Compound	Symmetry	Functional	Net moment [μB/atom]
Al₄GeO₈	P2₁/c, monoclinic	hybrid DFT (HSE06)	0.00